At the DFT (r2SCAN) level, a near-interface O vacancy with both H and F added, for a-HfO₂ on a-SiO₂ (within non-crystalline HfO₂, 1.2 Å from interface no. 1) (remark: one site in one model; this method missed its lab check) shows an O-H bond length, charge state +2 of 1.012 Å, a harmonic O–H stretching wavenumber in charge state +2 of 2818 cm-1, an anharmonic O–H stretch-mode frequency at charge state +2 of 2315 cm-1, a harmonic O-D stretching-mode wavenumber in the +2 charge state of 2052 cm-1 and an anharmonically corrected O-D stretch wavenumber for charge state +2 of 1798 cm-1.
According to DFT (r2SCAN), a Zn vacancy with added 2 H near the interface of amorphous Al2O3 on ZnO(11-20) (2.3 Å from interface 1 on the ZnO side) (remark: one site in one model; this method missed its lab check) has an O-H bond length, charge state 0 of 0.974 Å, a harmonic O–H stretching wavenumber in charge state 0 of 3626 cm-1, an anharmonic O–H stretch-mode frequency at charge state 0 of 3438 cm-1, a harmonic O-D stretching-mode wavenumber in the 0 charge state of 2640 cm-1 and an anharmonically corrected O-D stretch wavenumber for charge state 0 of 2540 cm-1.
At the DFT (r2SCAN) level, an O vacancy with added H and OH near the interface of SiO2 on the polar faces of 4H-SiC (0.7 Å into the a-SiO₂ from interface 2, (0001̄) C face of 4H-SiC in contact with SiO₂) (remark: one site in one model; its depth differs with its charge; this method missed its lab check) shows an O-H bond length, charge state 0 of 0.966 Å, a harmonic O–H stretching wavenumber in charge state 0 of 3714 cm-1, an anharmonic O–H stretch-mode frequency at charge state 0 of 3507 cm-1, a harmonic O-D stretching-mode wavenumber in the 0 charge state of 2704 cm-1 and an anharmonically corrected O-D stretch wavenumber for charge state 0 of 2594 cm-1.
At the DFT (r2SCAN) level, OH-decorated Ge dangling bond with three Ge back-bonds near the GeO₂/Ge(001) interface (at a depth of 1.4 Å in the Ge from interface 2) (remark: one site in one model; the passivant also bonds to other atoms; its depth differs with its charge; this method missed its lab check) shows an O-H bond length, charge state 0 of 0.987 Å, a harmonic O–H stretching wavenumber in charge state 0 of 3288 cm-1, an anharmonic O–H stretch-mode frequency at charge state 0 of 2963 cm-1, a harmonic O-D stretching-mode wavenumber in the 0 charge state of 2394 cm-1 and an anharmonically corrected O-D stretch wavenumber for charge state 0 of 2224 cm-1.